Task: estimate the HSE06 (partly with r2SCAN force constants) + T-matrix and Boltzmann transport result for a Li_{i} center in bixbyite In2O3 (Ia-3, no. 206) (charge +1, defect conc. 1E20 cm-3, w/o free-carrier scattering) (remark: the same calculation in r2SCAN missed its lab check on dopants that give free carriers; the defect's scattering is probably a little low).
Answer: κ_L (300 K, massless defect, IFC perturbation only) 12.0 W/(m K)

Task: estimate the optB88-vdW//rev-vdW-DF2 result for the dissociation of SiOC(CH3)(CHC(CH3)(O))* into acac* and Si* on Rh(211) (acac: acetylacetonate) (remark: not checked against measurements).
Answer: ΔE_r (each adsorbed species calculated separately) 0.28 eV

Q: What does HSE06 + Boltzmann transport with a constant relaxation time give for NaTl-type ZnLi (Fd-3m, no. 227) (r2SCAN lattice parameters and atomic positions) (remark: the same calculation in r2SCAN missed its lab check on Hall coefficients for a constant mean free path)?
A: The ordinary R_H (295 K, B → 0) is 0.827 ×10⁻¹⁰ m³/C.

Q: What does r2SCAN ΔSCF on r2SCAN+rVV10 geometries give for an F atom (bonded to N of the surface) of reacted ClF3 (split into ClF2 (with no bond to the surface) and F (on N)) on (0001) surface of β-Si3N4 with NH2 and NH coverages of 6.0 and 6.0 nm⁻² (surface concentration Γ = 0.67 nm⁻²) (remark: not checked against measurements; other products may be lower; less sure, as electrons probably drifted into a level that the hole pulls down)?
A: The chemical shift ΔE_b of the F 1s photoelectron line against its mean position for the different Cl-bonded F atoms in ClF3 vapour is -2.39 eV and the final-state (screening) part of the F 1s shift (relative to F bonded to Cl in gaseous ClF3, the mean over its unlike such atoms) is -1.73 eV.

Task: estimate the HISS result for an unsaturated bond on a Ge atom bonded to three O atoms, close to the interface of GeO2 on Ge(001) (3.7 Å into the amorphous GeO2 from interface 2, total charge 0, reaction: Ge-H + H′2 → Ge-H′ + HH′) (remark: one path at one site in one model; not checked against measurements).
Answer: initial-state energy E_IS referenced to the isolated neutral passivated dangling bond and H2(g) -0.02 eV and TS energy vs. isolated neutral passivated site + H2(g) 3.39 eV

Q: What does rev-vdW-DF2//r2SCAN+rVV10 give for the reaction O-H* + PH3 → O-PH2* + H2 on dried a-SiO2 with strained, exposed Si sites and 1.4 free OH/nm² (surface cell area 1.45 nm²) (remark: not checked against measurements; one patch of a glass that a learned potential made; other bonds change too; the slab has a lower form)?
A: The ΔE, separated reactants → adsorbed products is 0.09 eV, the overall reaction energy, separated reactants to separated products is 0.12 eV and the gaseous product desorption energy is 0.03 eV.

Q: What does r2SCAN+rVV10 give for single Pd atom on a suspended 1T-PtSe2 monolayer containing a single Pt vacancy (remark: this method missed its lab check; may not be converged; the highest hop lies on one face, not in the crossing)?
A: The saddle-point energy for passing through, measured from the free-atom limit is -2.59 eV, the energy of the penetration transition state referenced to bulk Pd is 1.85 eV and the transition-state energy of through-layer migration, adatom on the pristine layer as reference is 0.12 eV.

Q: What does rev-vdW-DF2 give for H at a subsurface interstitial site of Mo(110) (least strongly bound atom of the H adlayer (10.7 nm⁻², 6 per cell), lowest-energy site at a depth of up to 2.15 Å, other adatoms remaining on the surface)?
A: The vibrational wavenumber of H in the frozen host (lowest of its three modes) is 1042 cm^-1, the frequency ν of the second stiffest of the three localized H modes with the host held fixed is 1412 cm^-1 and the highest of three vibrational eigenfrequencies with only the H atom free to move is 1443 cm^-1.